formula  space group  method  calculated absorption onset energy minus bandgap [eV]  direct-transition absorption onset at α = 10 × 10⁴ cm⁻¹ [eV]  α at 589 nm (direct transitions only) [per μm]  η_max of an ideal 0.5 μm thick solar cell (direct transitions only) [%]
SnAgSeF  P4/nmm  r2SCAN shifted to the HSE06 gap  0.35  2.06  17  18.0
TiMnRbCl6  C2/c  r2SCAN+U+rVV10 shifted to the HSE06 gap  0.26  4.83  0.00  2.4